First-principles data

GGA-PBEsol run on diffusion of C along the (11-21)[1-100] symmetric tilt GB in hcp Ru (remark: the same calculation in r2SCAN missed its lab check) finished: energy of the substitutional C above the most stable state of C there = 1.37 eV, energy of the interstitial C above the most stable state of C there = 0.00 eV
GGA-PBEsol run on C diffusion along the Σ11 (113)[1-10] symmetric tilt grain boundary in bcc Mo (remark: the same calculation in r2SCAN missed its lab check) finished: energy of the substitutional C above the most stable state of C there = 2.03 eV, energy of the interstitial C above the most stable state of C there = 0.00 eV
RPBE run on C diffusion along the coincidence interface between Mo (110) and the Ti-terminated (111) face of TiN, periodic interface cell with 14:13 surface cells, 0.8° between the lattices, TiN strain 0.2% × -2.7% (remark: the same calculation in r2SCAN missed its lab check; an idealized interface) finished: energy of the substitutional C above the most stable state of C there = 2.67 eV, energy of the interstitial C above the most stable state of C there = 0.00 eV
RPBE run on grain boundary diffusion of C along the Σ5 (210)[001] symmetric tilt grain boundary in fcc Ag (remark: the same calculation in r2SCAN missed its lab check) finished: energy of the substitutional C above the most stable state of C there = 0.30 eV, energy of the interstitial C above the most stable state of C there = 0.00 eV
GGA-PBEsol run on C transport along the Σ7 symmetric tilt grain boundary of fcc Ir (boundary plane (321), tilt axis [-111]) (remark: the same calculation in r2SCAN missed its lab check) finished: energy of the substitutional C above the most stable state of C there = 0.90 eV, energy of the interstitial C above the most stable state of C there = 0.00 eV